Computed values

Crystal & Symmetry & Case & Theory & Remark & Highest power factor over relaxation time (300 K) [×10¹⁰ W/(m K² s)] & Highest power factor over relaxation time (600 K) [×10¹⁰ W/(m K² s)] & Highest power factor over relaxation time (900 K) [×10¹⁰ W/(m K² s)] \\
\hline
ZnZr(SO4)3 & R3c & electrons & r2SCAN with spin–orbit coupling & The electrons are so heavy that they may hop rather than move in bands, which the calculation assumes & 6.9 & 5.8 & 5.1 \\